r2SCAN meta-GGA predicts that an O atom (bonded to 2 Ga and 1 Zn; 2.70 Å from the defect) at an O vacancy (charge +2; the missing O was bonded to 1 In and 2 Ga; nearest metals In at 1.8 Å, Ga at 2.1 Å, Ga at 2.9 Å, Zn at 3.2 Å and Ga at 3.3 Å) in amorphous 1:2:1 indium-gallium-zinc oxide (remark: such values missed their lab check; a learned potential made the glass) has a ¹⁷O quadrupolar coupling constant C_Q of 5.34 MHz and an EFG asymmetry parameter η of 0.50. r2SCAN+rVV10 gives Ti(OMe)4 adsorbed on bare Rh(111) (molecularly adsorbed at 1.01 per nm²) a minimum Ti-Rh distance between adsorbate Ti and surface Rh of 2.37 angstrom, a minimum O-Rh distance between adsorbate O and surface Rh of 2.08 angstrom, a largest adsorption-induced change in Ti-O bond length of 0.205 angstrom and a largest adsorption-induced change in C-O bond length of 0.015 angstrom. r2SCAN meta-GGA gives B migration by the interstitial mechanism in beta-Ga2O3 (space group C2/m) (path: the lowest for long-range travel along one line, charge +3) (remark: not checked against measurements) a diffusion barrier of 1.21 eV. rev-vdW-DF2 gives the reaction TiCpCl3* → TiCl3* + (Cp)* on Al-terminated Al3Ti(110) (remark: this method missed its lab check; only an estimate, as no saddle converged) an activation barrier relative to the adsorbed reactant of 0.60 eV and an apparent activation energy relative to the gas-phase reactant of -0.33 eV. HSE06 hybrid DFT gives an O atom (bonded to 2 Al at 1.87 to 1.89 Å and 2 Hf at 2.19 Å; 0.3 Å into the amorphous HfO2 from the interface) in a stack of amorphous HfO2 on an amorphous Al2O3 substrate (remark: one small model of the interface) an IAO partial charge on O in the ground state of -0.84 e. TASK on r2SCAN geometries predicts that In-doped Ge (Fd-3m, 8.1×10²⁰ cm⁻³, 1.85 at.% substitutional In) (neutral dopants in a periodic supercell, undoped r2SCAN lattice parameters, without SOC, CBM taken at L) (remark: not checked against measurements) has a dopant-induced energy shift of the lowest-lying state split from the valence-band edge of -0.786 eV, a lowest-sublevel spectral weight of the split valence band edge Ev of 9 %, a ΔE on doping of the 2nd-lowest split VBM level of 0.190 eV and a weight of the second-lowest split VBM level in the spectral function of 90 %. harmonic transition-state theory on optB88-vdW//rev-vdW-DF2 gives the reaction CH* → C* + H* on Si-terminated C54-TiSi2(111) (remark: the same calculation in rev-vdW-DF2 missed its lab check on barriers; the surface itself rearranges) a log10 of the reverse rate coefficient in s⁻¹ per surface site at 300 °C, for unit coverages of the reacting species of 4.8. CCSD(T)//ωB97X-D3(BJ) predicts that gas-phase AgCl⁺ production via e⁻ + AgCl(CO) → AgCl⁺ + CO + 2e⁻ (remark: not checked against measurements) has a thermochemical reaction threshold ΔE(0 K) of 11.03 eV. harmonic transition-state theory on optB88-vdW//rev-vdW-DF2 gives CH2OH(ads) → CH2(ads) + OH(ads) on RuAl(100) with Al termination (remark: the same calculation in rev-vdW-DF2 missed its lab check on barriers) a base-10 logarithm of the forward reaction rate constant in s⁻¹ at 200 °C of 9.2, a base-10 logarithm of the forward reaction rate constant in s⁻¹ at 300 °C of 10.0, a base-10 logarithm of the forward reaction rate constant in s⁻¹ at 400 °C of 10.6 and a log10 of the reverse rate coefficient in s⁻¹ per surface site at 300 °C, for unit coverages of the reacting species of 1.2. rev-vdW-DF2 gives the reaction cyclo[CH(SiI2)CHCHCHCH]* → (Cp)* + SiI2* on Si-terminated tetragonal MoSi2(112) a Si-C bond length in the transition state (breaking bond) of 2.46 angstrom, an absolute value of the transition-state imaginary frequency, frozen slab of 189 1/cm, a net QTAIM charge on the adsorbate in the transition state of -1.67 e and a zero-point energy correction to the forward activation energy of -0.06 eV. r2SCAN-D4//ωB97X-D3(BJ) gives dissociative electron attachment to gas-phase GaF2Br yielding F⁻ and GaFBr (remark: not checked against measurements) a thermochemical reaction threshold ΔE(0 K) of 1.76 eV. LC-ωPBE-D3(BJ)/SMD//B3LYP-D4 predicts that the H3PO4-aided aqueous reaction of water with the SiO2 model cluster Si(OSiH3)2F-OSiH3 that breaks the Si–O bond (associative attack at 1 molar etchant, with 3 more water molecules included explicitly) (remark: this method missed its lab check; in ωB97M-V/SMD it lies below a neighboring minimum, so is no barrier from that side) has a Gibbs free energy change from the isolated reactants to the second transition state (hydrogen transfer) at 25 °C of 50.0 kJ/mol, a relative Gibbs energy of the third transition state (hydrogen transfer, 25 °C, separated reactants = 0) of 53.1 kJ/mol and a ΔG(isolated reactants → Si–O cleavage TS4) at 25 °C of 56.6 kJ/mol. r2SCAN meta-GGA gives tetragonal (P42/nmc) HfO2 co-doped with 9.38 at.% La and 9.38 at.% P (cation basis) (relaxed lattice parameters and positions (zero stress), one Hf26La3P3O64 SQS, no configurational averaging) (remark: not checked against measurements; the tetragonal cell is distorted, and is tetragonal only on average) an average ion-clamped dielectric constant ε∞ of 4.47. rev-vdW-DF2//r2SCAN+rVV10 predicts that the reaction [C6H6N]* + Ru(EtCp)2 → EtCp* + [C6H6N]Ru(EtCp)* (Ru(EtCp)2 = bis(ethylcyclopentadienyl)ruthenium) at a full inhibitor layer of aniline (bound by aniline + OH* → C6H6N* + H2O; 2.3 per nm²) on hydroxylated monoclinic ZrO2(-111), with 4.5 bridging OH per nm² (1.33 nm² cell) (remark: not checked against measurements; from a constrained structure, not a true saddle) has a TS energy relative to separated reactants of 1.20 eV and a reaction barrier from the adsorbed state of 2.06 eV. r2SCAN-D4//ωB97X-D3(BJ) gives the gas-phase ion-pair formation e⁻ + IrMe(CO) → Ir(CO)⁺ + CH3⁻ + e⁻ (remark: not checked against measurements; includes a large, rough spin-orbit shift) a thermochemical reaction threshold ΔE(0 K) of 11.22 eV. ωB97M(2)//PBE0-D3(BJ) gives the gas-phase reaction RhCp(CO)(SMe2) → RhCp(SMe2) + CO (remark: not checked against measurements; a ground state's spin is unsure) a bond dissociation enthalpy (BDE) at 298 K of 251.4 kJ/mol.